Formula	Space group	System	Functional	Remark	Result
Mo(110)-(2×1) with 0.5 ML of O in threefold hollow sites	-	intact adsorbed SiH3(NMe2), surface concentration Γ = 0.89 nm⁻²	r2SCAN on r2SCAN+rVV10 geometries	at best metastable, as a reacted form is lower	work function of the adsorbate-covered surface 4.28 eV
single Fe adatom at a close-packed step of Ir(100)	-	-	r2SCAN+rVV10	this method missed its lab check on metal adatoms	Ead at the lower side of the step edge (isolated-atom reference, negative = stable) -5.773 eV
HfC	Fm-3m, cubic	[111] tensile deformation with full transverse and shear relaxation	r²SCAN	-	tensile modulus at low strain 451 GPa
diamond cubic Si	Fd-3m	Se on Si's site next to Zn on Si's site, in its lowest form at each charge	r²SCAN	-	V_rel (q = 0) 5.8 Å³; formation energy sensitivity to equibiaxial tensile strain in the (001) plane for the defect with charge 0, ∂E_form/∂ε -44 meV/%; strain sensitivity of the defect formation energy under [110] uniaxial tensile stress, signed minimum over orientations (q = 0) -24 meV/%; strain sensitivity of the defect formation energy under [110] uniaxial tensile stress, signed maximum over orientations (q = 0) -18 meV/%
anatase TiO2	I41/amd	Pt migration by the interstitial mechanism, path: the lowest for long-range travel, charge +2	GGA-PBEsol	not checked against measurements	lowest eigenvalue of the saddle-point elastic dipole tensor relative to the orientation-averaged ground state (positive for lattice expansion) -1.1 eV; second-largest eigenvalue of the migration dipole tensor P_sad − ⟨Pgs⟩, ground state averaged over its orientations, positive sign for dilation 4.9 eV; highest principal value of the activation elastic dipole tensor (saddle point minus orientation-averaged ground state, positive for expansion) 10.2 eV
H interstitial near the SiO2/4H-SiC(1-100) interface	-	on the amorphous SiO2 side of interface 1 at 1.7 Å, 1 O neighbours in the +1 state and 1 O in the -1 state, Fermi level at the valence-band maximum of 4H-SiC, isolated H2 molecules as reservoir	r²SCAN	one site in one model; not checked against measurements	defect formation energy in charge state +1 -0.51 eV
OsSi	Pm-3m, cubic	unsupported (110) film with a thickness of 1.46 nm, made, 7-layer slab	PBEsol on rescaled r2SCAN geometries	this method missed its lab check on elements' work functions	WF 5.14 eV
non-crystalline Ga-Zn oxide of metal composition Ga:Zn = 5:1	-	Ga atom (bonded to 4 O; 3.07 Å from the defect) at interstitial H (charge +1; as a hydroxyl; nearest metals Ga at 2.3 Å, Ga at 2.4 Å, Ga at 2.6 Å, Zn at 2.6 Å and Ga at 3.1 Å)	r²SCAN	such values missed their lab check; a learned potential made the glass; the sign means little, as η is near 1	C_Q (e²qQ/h) of ⁷¹Ga -9.5 MHz; ηQ 0.95